Calculations on H on C's site in 4H-SiC [P63mc] (4H polytype, quasi-cubic (k) C site, charge -1, H relaxed off the site, no free-carrier scattering, 1e20 defects/cm³) with r2SCAN + T-matrix and Boltzmann transport (remark: this method missed its lab check on dopants that give free carriers; the defect's scattering is probably a little low; rough, as a distortion around the defect is nearly unstable) yield an average rate of phonon scattering by defects at 2 THz from bond-stiffness changes alone of 23 ns⁻¹, an average rate of phonon scattering by defects at 3 THz from bond-stiffness changes alone of 410 ns⁻¹, an average rate of phonon scattering by defects at 4 THz from bond-stiffness changes alone of 88 ns⁻¹, an average rate of phonon scattering by defects at 6 THz from bond-stiffness changes alone of 200 ns⁻¹, an average rate of phonon scattering by defects at 8 THz from bond-stiffness changes alone of 120 ns⁻¹ and an average rate of phonon scattering by defects at 12 THz from bond-stiffness changes alone of 130 ns⁻¹. With r2SCAN + T-matrix and Boltzmann transport, we obtain for an As<sub>i</sub> center in beta-gallium oxide (+5 charge state, 1 × 10²⁰ defects per cm³, excluding phonon scattering by free carriers) (remark: this method missed its lab check on dopants that give free carriers; the defect's scattering is probably a little low) an average rate of phonon scattering by defects at 1.5 THz from bond-stiffness changes alone of 19 ns⁻¹, an average rate of phonon scattering by defects at 2 THz from bond-stiffness changes alone of 120 ns⁻¹, an average rate of phonon scattering by defects at 3 THz from bond-stiffness changes alone of 250 ns⁻¹, an average rate of phonon scattering by defects at 4 THz from bond-stiffness changes alone of 250 ns⁻¹ and an average rate of phonon scattering by defects at 6 THz from bond-stiffness changes alone of 300 ns⁻¹. Calculations on a Sn<sub>As</sub> center in ZB indium arsenide (defect conc. 1E20/cm3, q = +1, 2 unpaired e⁻, excl. free-carrier scattering) with r2SCAN + T-matrix and Boltzmann transport (remark: this method missed its lab check on dopants that give free carriers; the defect's scattering is probably a little low; leaves out scattering by the defect's spin or reorientation; rough, as its electronic state depends on the k-points; the host's gap nearly or wholly closes in this functional; sensitive to a small gap between the defect's levels) yield an average rate of phonon scattering by defects at 0.5 THz from bond-stiffness changes alone of 0.26 ns⁻¹, an average rate of phonon scattering by defects at 1 THz from bond-stiffness changes alone of 16 ns⁻¹, an average rate of phonon scattering by defects at 1.5 THz from bond-stiffness changes alone of 73 ns⁻¹ and an average rate of phonon scattering by defects at 2 THz from bond-stiffness changes alone of 62 ns⁻¹. Calculations on interstitial Cu in diamond cubic Si [Fd-3m] (neutral, 1 unpaired electron, 1e20 defects/cm³) with PBEsol (partly with r2SCAN force constants) + T-matrix and Boltzmann transport (remark: the same calculation in r2SCAN missed its lab check; leaves out scattering by the defect's spin or reorientation; sensitive to a small gap between the defect's levels) yield an average rate of phonon scattering by defects at 1 THz from bond-stiffness changes alone of 0.059 ns⁻¹, an average rate of phonon scattering by defects at 1.5 THz from bond-stiffness changes alone of 0.36 ns⁻¹, an average rate of phonon scattering by defects at 2 THz from bond-stiffness changes alone of 1.7 ns⁻¹, an average rate of phonon scattering by defects at 3 THz from bond-stiffness changes alone of 130 ns⁻¹, an average rate of phonon scattering by defects at 4 THz from bond-stiffness changes alone of 49 ns⁻¹ and an average rate of phonon scattering by defects at 6 THz from bond-stiffness changes alone of 31 ns⁻¹. Calculations on a Mo<sub>In</sub> center in bixbyite indium oxide [Ia-3] (C2-symmetry In site, charge +2, N↑ − N↓ = 1, free carriers not scattering phonons, 1e20 cm⁻³ defects) with PBEsol (partly with r2SCAN force constants) + T-matrix and Boltzmann transport (remark: the same calculation in r2SCAN missed its lab check on dopants that give free carriers; the defect's scattering is probably a little low; leaves out scattering by the defect's spin or reorientation; the force constants are rough; sensitive to a small gap between the defect's levels) yield an average rate of phonon scattering by defects at 0.5 THz from bond-stiffness changes alone of 0.038 ns⁻¹, an average rate of phonon scattering by defects at 1 THz from bond-stiffness changes alone of 0.60 ns⁻¹, an average rate of phonon scattering by defects at 1.5 THz from bond-stiffness changes alone of 3.1 ns⁻¹, an average rate of phonon scattering by defects at 2 THz from bond-stiffness changes alone of 12 ns⁻¹, an average rate of phonon scattering by defects at 3 THz from bond-stiffness changes alone of 75 ns⁻¹ and an average rate of phonon scattering by defects at 4 THz from bond-stiffness changes alone of 76 ns⁻¹. With r2SCAN + T-matrix and Boltzmann transport, we obtain for Ge on Ga's site in ZnInGaO4 [R3m] (ordered model, charge +1, no free-carrier scattering, 1e20 defects/cm³) (remark: this method missed its lab check on dopants that give free carriers; the defect's scattering is probably a little low; the real, disordered material conducts heat much less well) an average rate of phonon scattering by defects at 1.5 THz from bond-stiffness changes alone of 0.15 ns⁻¹. With PBEsol (partly with r2SCAN force constants) + T-matrix and Boltzmann transport, we obtain for a Cu<sub>i</sub> center in tetragonal rutile tin dioxide (defect charge +2, spin moment 1 μ<sub>B</sub>, 1×10²⁰ defects per cm³, phonon-electron scattering not included) (remark: the same calculation in r2SCAN missed its lab check on dopants that give free carriers; the defect's scattering is probably a little low; leaves out scattering by the defect's spin or reorientation) an average rate of phonon scattering by defects at 1.5 THz from bond-stiffness changes alone of 6.4 ns⁻¹, an average rate of phonon scattering by defects at 2 THz from bond-stiffness changes alone of 28 ns⁻¹, an average rate of phonon scattering by defects at 3 THz from bond-stiffness changes alone of 96 ns⁻¹, an average rate of phonon scattering by defects at 4 THz from bond-stiffness changes alone of 75 ns⁻¹, an average rate of phonon scattering by defects at 6 THz from bond-stiffness changes alone of 110 ns⁻¹ and an average rate of phonon scattering by defects at 8 THz from bond-stiffness changes alone of 120 ns⁻¹. With PBEsol (partly with r2SCAN force constants) + T-matrix and Boltzmann transport, we obtain for a S<sub>O</sub> center in alpha-alumina [R-3c] (1×10²⁰ cm⁻³ defects in the +4 charge state, S displaced on relaxation into an interstitial–vacancy-like pair, without phonon–carrier scattering) (remark: the same calculation in r2SCAN missed its lab check on dopants that give free carriers; the defect's scattering is probably a little low) an average rate of phonon scattering by defects at 2 THz from bond-stiffness changes alone of 4.8 ns⁻¹, an average rate of phonon scattering by defects at 3 THz from bond-stiffness changes alone of 29 ns⁻¹, an average rate of phonon scattering by defects at 4 THz from bond-stiffness changes alone of 210 ns⁻¹, an average rate of phonon scattering by defects at 6 THz from bond-stiffness changes alone of 300 ns⁻¹, an average rate of phonon scattering by defects at 8 THz from bond-stiffness changes alone of 300 ns⁻¹ and an average rate of phonon scattering by defects at 12 THz from bond-stiffness changes alone of 290 ns⁻¹.